{"formula": "SiI2(ads) → SiI(ads) + I(ads) on Si-terminated C54-phase TiSi2(111)", "xc": "rev-vdW-DF2", "remark": "this method missed its lab check", "ETS − EIS, with the adsorbed reactant as initial state [eV]": 0.41, "transition-state energy relative to the gas-phase reactant [eV]": -1.81}
{"formula": "layered hexagonal phase of ZnO with scandium on 4.17% of the cation sites and a compensating cation-vacancy concentration of 2.08% of those sites, constrained to stay flat", "case": "no applied stress, one SQS realization with cell contents Zn45Sc2O48", "xc": "DFT (PBEsol)", "remark": "not checked against measurements", "relative energy (wurtzite phase = 0) [meV per formula unit]": 91.4}
{"formula": "K atom inserted into amorphous Y2O3", "case": "in charge state +1, mean value across supercells", "xc": "PBEsol on r2SCAN geometries", "remark": "not checked against measurements; a learned potential made the glass", "migration barrier over 10 Å from the lowest-energy site [eV]": 2.96}
{"formula": "4H-SiC", "case": "complex formed by the C self-interstitial and the C self-interstitial (C_{i}–C_{i}), 4H polytype, charge +1, spin 1/2, about Cs symmetry, nucleus: Si with 5 C at 1.78 to 2.06 Å and 2 Si at 2.64 Å, 1.78 Å from the atom with the most spin", "xc": "hybrid DFT (HSE06)", "atomic spin population (Voronoi partitioning) [electrons]": 0.063, "s-projected spin magnetization within the atom's PAW sphere [electrons]": 0.007, "p-orbital spin population in the atom's PAW sphere [electrons]": 0.035, "atomic d spin population ρd (PAW sphere) [electrons]": 0.027}
{"formula": "non-crystalline SiOCN with 11 atom % H (represented by Si40O40N18C10H14)", "case": "one H2 molecule, saddle-point configuration at one model cell's migration bottleneck, inside a ring containing 7 Si, 2 N and 5 O, centre 1.76 Å from the nearest atom of the guest-free glass, minimum guest–host distance 2.10 Å (H–O)", "xc": "r2SCAN+rVV10", "remark": "the glass is a bond-switching model", "total Bader charge of the molecule [e]": 0.00, "intramolecular bond length [Å]": 0.732, "max. atomic displ. (host atoms) [Å]": 1.22, "strain energy stored in the glass [eV]": 0.35}
{"formula": "substitutional N at the O site in amorphous InGaZnO4 quenched at 270 K/ps", "case": "mean over 4 sites with 1 In + 1 Ga + 2 Zn around the defect's anion, Fermi level at the conduction band minimum, against ½N2 and ½O2", "xc": "hybrid DFT (HSE06)", "remark": "a learned potential made the glass; not checked against measurements, and a related check on crystals missed; a single hole may be bound too weakly", "E^f (q = 0) [eV]": 4.84}
{"formula": "perovskite SrTiO3 with 1 Sr replaced by La and 1 Ti by Al in a supercell of 4 formula units", "case": "lowest arrangement found, (111) film at -2% biaxial strain, space group P1, pseudocubic axes a ≤ b ≤ c, single domain at 0 K and fixed strain", "xc": "r2SCAN+rVV10 with PBEsol's Born charges and ε∞", "remark": "this method missed its lab check; for one orientation of the dopants; the cell is polar, so this may be a frozen ferroelectric's response; omits the quantum motion that keeps real SrTiO3 non-polar", "isotropic average of the static dielectric tensor": 65.2, "static relative permittivity along the film normal": 71.4, "static dielectric constant along a": 59.4, "static εr along b": 90.9, "static permittivity parallel to the c axis": 45.3}
{"formula": "an interstitial O2 molecule in amorphous In-Zn oxide (In:Zn = 1:2)", "case": "at a site beside a void where it rests at charge 0 as a triplet O2 molecule, with O bonded to no metal, and O bonded to Zn at 2.34 Å, Zn at 2.44 Å", "xc": "HISS", "remark": "a learned potential made the glass; not checked against measurements, and a related check on crystals missed; one site in one model; includes a lasting rearrangement of the glass", "transition level ε(0/-2) measured down from the CBM [eV]": 0.95, "transition level ε(0/-1) measured down from the CBM [eV]": 1.29}